Simulation summary

1. ScCoAl5 (space group P4/mmm): r2SCAN net magnetization 0.00 μ_B/atom